crystal	symmetry	functional	result
InSbF4	P2_1/c	r2SCAN+rVV10	electron mass (along b) 0.84 m_e; electron mass (at 7° from a) 0.91 m_e; electron mass (at 7° from the normal to the ab plane) 1.7 m_e
C18H15Cl3PSb	P-1	r2SCAN+rVV10	electron mass (at 22° from the normal to the ac plane) 3.1 m_e; electron mass (at 23° from the normal to the bc plane) 5.2 m_e; electron mass (at 19° from [11−1]) 6.4 m_e
Nb2K3AsSe11	Cc	r2SCAN+rVV10	electron mass (at 9° from [10−1]) 0.70 m_e; electron mass (at 14° from [101]) 3.0 m_e; electron mass (along b) 5.9 m_e
Ca2Te3O8	C2/c	DFT-r2SCAN	electron mass (at 4° from [10−1]) 0.57 m_e; electron mass (at 9° from [101]) 2.3 m_e; electron mass (along b) 2.4 m_e
PuZnKSe3	Cmcm	r2SCAN+rVV10	electron mass (along c) 1.9 m_e; electron mass (along a) 5.3 m_e
H3OVF6	P-1	r2SCAN+rVV10	electron mass (at 6° from a) 23 m_e; electron mass (at 20° from [01−1]) 37 m_e; electron mass (at 14° from [011]) 48 m_e
C6H6KLiO7	P-1	r2SCAN+rVV10	electron mass (at 9° from b) 2.3 m_e; electron mass (at 4° from a) 4.8 m_e; electron mass (at 5° from the normal to the ab plane) 21 m_e
Ra2HOAt	C2/m	r2SCAN+rVV10	electron mass (at 12° from a) 0.54 m_e; electron mass (along b) 0.64 m_e; electron mass (at 12° from the normal to the ab plane) 2.1 m_e
PbFe2P4O14	P-1	r2SCAN+U	electron mass (at 7° from [1−10]) 5.2 m_e; electron mass (at 16° from [110]) 24 m_e
MnPb5Sb2O11	Cmcm	r2SCAN+U	electron mass (along c) 0.27 m_e; electron mass (along a) 0.29 m_e; electron mass (along b) 0.31 m_e
NaH2AsO4·H2O	P2_12_12_1	DFT-r2SCAN	electron mass (along a) 0.51 m_e; electron mass (along c) 0.52 m_e; electron mass (along b) 0.56 m_e
RuCoLaSrO6	Pc	r2SCAN+U	electron mass (at 10° from c) 9.9 m_e; electron mass (along b) 23 m_e; electron mass (at 10° from the normal to the bc plane) 25 m_e
Gd4N2S3	C2/m	DFT-r2SCAN	electron mass (along b) 0.48 m_e; electron mass (at 6° from a) 2.1 m_e; electron mass (at 6° from the normal to the ab plane) 7.8 m_e
CuNa3Se2	R-3c	r2SCAN+rVV10	electron mass (in the ab plane) 0.47 m_e; electron mass (along c) 0.21 m_e
Cu5O2(SeO3)2Cl2	P21/c	DFT-r2SCAN	electron mass (along b) 6.0 m_e; electron mass (at 7° from [101]) 15 m_e; electron mass (at 25° from a) 22 m_e
Ga2(TeO3)3·3H2O	R3c	DFT-r2SCAN	electron mass (in the ab plane) 2.0 m_e; electron mass (along c) 2.4 m_e
Sr3TeO6	P21/c	DFT-r2SCAN	electron mass (along b) 0.47 m_e; electron mass (at 13° from a) 0.51 m_e; electron mass (at 13° from the normal to the ab plane) 0.53 m_e
BaEuZr2O6	P4/mmm	DFT-r2SCAN	electron mass (in the ab plane) 0.48 m_e; electron mass (along c) 0.61 m_e
C8H20BiCuI5N	P-1	r2SCAN+rVV10	electron mass (at 18° from the normal to the bc plane) 1.3 m_e; electron mass (at 17° from [11−1]) 3.9 m_e; electron mass (at 23° from [011]) 8.6 m_e
Ca2Ba2Sb2Se	I4/mmm	r2SCAN+rVV10	electron mass (in the ab plane) 0.21 m_e; electron mass (along c) 1.3 m_e
ReCaO4I	C2/m	r2SCAN+rVV10	electron mass (along b) 2.8 m_e; electron mass (at 5° from a) 2.8 m_e; electron mass (at 5° from the normal to the ab plane) 8.8 m_e
CIPS (CuInP2S6)	Cc	r2SCAN+rVV10	electron mass (at 10° from a) 0.26 m_e; electron mass (along b) 0.29 m_e; electron mass (at 10° from the normal to the ab plane) 0.88 m_e
RbNaTcBr6	P-31c	r2SCAN+rVV10	electron mass (in the ab plane) 9.6 m_e; electron mass (along c) 24 m_e
TiCoFrOF5	Imma	r2SCAN+U	electron mass (along a) 0.68 m_e; electron mass (along c) 44 m_e